[r²SCAN] orthorhombic LaRe2Si2 (space group #74): reflectance (450 nm) = 50 %, reflectance (550 nm) = 49 %, reflectance (633 nm) = 49 %, reflectance (650 nm) = 50 %
[r²SCAN] Sc6SnGe2S3 (space group C2/m): reflectance (450 nm) = 38 %, reflectance (550 nm) = 45 %, reflectance (633 nm) = 45 %, reflectance (650 nm) = 45 %
[r²SCAN] tetragonal BaIrAsF (space group #129): reflectance (450 nm) = 33 %, reflectance (550 nm) = 35 %, reflectance (633 nm) = 27 %, reflectance (650 nm) = 26 %
[r²SCAN] monoclinic TaNb5Ru4 (space group #12): reflectance (450 nm) = 61 %, reflectance (550 nm) = 63 %, reflectance (633 nm) = 62 %, reflectance (650 nm) = 62 %
[r2SCAN+rVV10] Tl2Te2Se3 (space group C2/m): reflectance (450 nm) = 38 %, reflectance (550 nm) = 35 %, reflectance (633 nm) = 35 %, reflectance (650 nm) = 35 %
[r²SCAN] trigonal Ba2Ni4InSn (space group #164): reflectance (450 nm) = 49 %, reflectance (550 nm) = 51 %, reflectance (633 nm) = 47 %, reflectance (650 nm) = 46 %
[r²SCAN] orthorhombic ZrSn (space group #62): reflectance (450 nm) = 42 %, reflectance (550 nm) = 48 %, reflectance (633 nm) = 48 %, reflectance (650 nm) = 49 %
[r²SCAN] hexagonal Zr6Ga2B (space group #189): reflectance (450 nm) = 46 %, reflectance (550 nm) = 50 %, reflectance (633 nm) = 57 %, reflectance (650 nm) = 58 %
[r²SCAN] tetragonal ZrCuZn5 (space group #123): reflectance (450 nm) = 44 %, reflectance (550 nm) = 47 %, reflectance (633 nm) = 41 %, reflectance (650 nm) = 41 %
[r²SCAN] monoclinic Ca2LaPt2 (space group #11): reflectance (450 nm) = 33 %, reflectance (550 nm) = 47 %, reflectance (633 nm) = 49 %, reflectance (650 nm) = 50 %
[r²SCAN] AgInGa (space group Pmmm): reflectance (450 nm) = 75 %, reflectance (550 nm) = 75 %, reflectance (633 nm) = 71 %, reflectance (650 nm) = 71 %
[r²SCAN] La4CNCl2 (space group P2/m): reflectance (450 nm) = 18 %, reflectance (550 nm) = 17 %, reflectance (633 nm) = 33 %, reflectance (650 nm) = 36 %
[r2SCAN+rVV10] tetragonal Ba2MgPt3Sb4 (space group #115): reflectance (450 nm) = 37 %, reflectance (550 nm) = 39 %, reflectance (633 nm) = 36 %, reflectance (650 nm) = 37 %
[r²SCAN] hexagonal La2NiPdGe2 (space group #187): reflectance (450 nm) = 38 %, reflectance (550 nm) = 39 %, reflectance (633 nm) = 51 %, reflectance (650 nm) = 54 %
[r²SCAN] Sr2PdPtAl4 (space group Amm2): reflectance (450 nm) = 40 %, reflectance (550 nm) = 46 %, reflectance (633 nm) = 58 %, reflectance (650 nm) = 59 %
[r²SCAN] monoclinic Zr6C2ON3 (space group #12): reflectance (450 nm) = 33 %, reflectance (550 nm) = 73 %, reflectance (633 nm) = 80 %, reflectance (650 nm) = 80 %
[r²SCAN] Ti4Ga3 (space group P63/m): reflectance (450 nm) = 55 %, reflectance (550 nm) = 53 %, reflectance (633 nm) = 51 %, reflectance (650 nm) = 52 %
[r²SCAN] monoclinic Au5Ge2Sb2 (space group #12): reflectance (450 nm) = 61 %, reflectance (550 nm) = 65 %, reflectance (633 nm) = 68 %, reflectance (650 nm) = 69 %
[r²SCAN] hexagonal Mg5AgAu3 (space group #193): reflectance (450 nm) = 76 %, reflectance (550 nm) = 82 %, reflectance (633 nm) = 86 %, reflectance (650 nm) = 86 %
[r²SCAN] orthorhombic Mg8In3Sn2 (space group #65): reflectance (450 nm) = 72 %, reflectance (550 nm) = 65 %, reflectance (633 nm) = 61 %, reflectance (650 nm) = 60 %
[r²SCAN] triclinic Ag2Al3 (space group #1): reflectance (450 nm) = 74 %, reflectance (550 nm) = 75 %, reflectance (633 nm) = 78 %, reflectance (650 nm) = 79 %
[r²SCAN] tetragonal Sc6MgAl (space group #123): reflectance (450 nm) = 41 %, reflectance (550 nm) = 51 %, reflectance (633 nm) = 59 %, reflectance (650 nm) = 59 %
[r²SCAN] Cu6Zn2Sn (space group C2/m): reflectance (450 nm) = 63 %, reflectance (550 nm) = 69 %, reflectance (633 nm) = 74 %, reflectance (650 nm) = 75 %
[r²SCAN] Zr2AgAl2 (space group P4/mbm): reflectance (450 nm) = 52 %, reflectance (550 nm) = 54 %, reflectance (633 nm) = 54 %, reflectance (650 nm) = 54 %
[r²SCAN] Zr10Ge6C (space group P-31m): reflectance (450 nm) = 47 %, reflectance (550 nm) = 47 %, reflectance (633 nm) = 47 %, reflectance (650 nm) = 46 %
[r2SCAN+rVV10] CuInZrTeSe2 (space group Cmcm): reflectance (450 nm) = 42 %, reflectance (550 nm) = 43 %, reflectance (633 nm) = 48 %, reflectance (650 nm) = 48 %
[r²SCAN] tetragonal Ca6AgZn (space group #139): reflectance (450 nm) = 48 %, reflectance (550 nm) = 74 %, reflectance (633 nm) = 79 %, reflectance (650 nm) = 80 %
[r²SCAN] orthorhombic Ca4CuAg3 (space group #25): reflectance (450 nm) = 64 %, reflectance (550 nm) = 71 %, reflectance (633 nm) = 70 %, reflectance (650 nm) = 69 %
[r²SCAN] orthorhombic Zr2AlSe (space group #63): reflectance (450 nm) = 41 %, reflectance (550 nm) = 46 %, reflectance (633 nm) = 48 %, reflectance (650 nm) = 48 %
[r²SCAN] orthorhombic Hf3Ti (space group #25): reflectance (450 nm) = 56 %, reflectance (550 nm) = 60 %, reflectance (633 nm) = 57 %, reflectance (650 nm) = 56 %
[r²SCAN] Ag4Ga2Al (space group P-1): reflectance (450 nm) = 73 %, reflectance (550 nm) = 75 %, reflectance (633 nm) = 76 %, reflectance (650 nm) = 77 %
[r²SCAN] orthorhombic BaAu2Zn (space group #62): reflectance (450 nm) = 54 %, reflectance (550 nm) = 53 %, reflectance (633 nm) = 57 %, reflectance (650 nm) = 57 %